Computed values

Task: estimate the r2SCAN on HSE06 geometries result for the Be_Ga–Mn_Ga pair in GaN (charge -1, spin 2, about Cs symmetry, nucleus: Ga with 4 N at 1.94 to 1.97 Å, 3.1 Å from the atom with the most spin, mean of 2 alike) (remark: the isotropic part lacks core polarization; in a test radical the isotropic part was over 25% off the all-electron value).
Answer: ⁶⁹Ga isotropic hyperfine coupling 26.1 MHz and b(⁶⁹Ga) (axial hf term, A∥ = a + 2b) 1.10 MHz

Q: What does r2SCAN on HSE06 geometries give for the point defect Mo_Ga in monoclinic Ga2O3 (charge +1, spin 1, on the Ga site with 6 O at a mean 2.00 Å, about C1 symmetry, nucleus: Ga with 6 O at 1.92 to 2.08 Å, 3.09 Å from the atom with the most spin) (remark: the isotropic part lacks core polarization; in a test radical the isotropic part was over 25% off the all-electron value)?
A: The ⁶⁹Ga isotropic hyperfine coupling is 93.5 MHz and the b(⁶⁹Ga) (axial hf term, A∥ = a + 2b) is 1.63 MHz.